Computed values

Sn$_{2}$GeSi (No. 156), +0.75% (11$\bar{2}$0) biaxial strain / GFN1-xTB (tight binding) / strain energy per atom: 0.732 meV/atom / average in-plane stress (tensile positive): 0.547 GPa
alpha-quartz GeO$_{2}$ (No. 152), -1.5% (0001) biaxial strain / SG4 / strain energy per atom: 1.753 meV/atom / average in-plane stress (tensile positive): -1.013 GPa
Bi$_{2}$O$_{2}$S (No. 58), +1% [001] uniaxial strain, lateral dimensions fixed / DFT-PBEsol / strain energy per atom: 0.845 meV/atom / uniaxial stress (tension positive): 1.537 GPa
NaAgF$_{2}$ (No. 11), +2% axial strain in the [100] direction / CHGNet 0.3.0 (machine-learned potential) / strain energy per atom: 0.555 meV/atom / uniaxial stress (tension positive): 0.662 GPa
Sr$_{2}$ScSbO$_{6}$ (No. 87), +0.8% (110) biaxial strain / DFT-PBEsol / strain energy per atom: 1.710 meV/atom / average in-plane stress (tensile positive): 2.614 GPa
2H-WS$_{2}$ (No. 194), +1% axial strain in the [1$\bar{1}$00] direction / MACE-MPA-0+D3(BJ) (machine-learned potential) / strain energy per atom: 1.373 meV/atom / uniaxial stress (tension positive): 2.433 GPa
β-Ga2O3 (C2/m), +3% biaxial strain in the (010) plane, other dimensions held / GFN1-xTB (tight binding) / strain energy per atom: 16.52 meV/atom / average in-plane stress (tensile positive): 7.305 GPa
Ga5N3As2 (R3m), +1% biaxial strain in the (10-10) plane / DFT-r2SCAN / strain energy per atom: 2.267 meV/atom / average in-plane stress (tensile positive): 2.146 GPa